Computed values

Compound & System & Theory & Remark & Nuclear quadrupole coupling constant C_Q of ¹⁷O [MHz] \\
\hline
low-density a-InGaZnO$_{4}$ model with ρ = 4.75 g·cm⁻³ & O atom (bonded to 4 In; 2.59 Å from the defect) at an O vacancy (charge +2; the missing O was bonded to 3 In; nearest metals In at 2.4 Å, In at 2.6 Å, In at 2.9 Å, Zn at 3.1 Å and In at 4.0 Å) & LAK on r2SCAN geometries & such values missed their lab check; a learned potential made the glass & 3.84 \\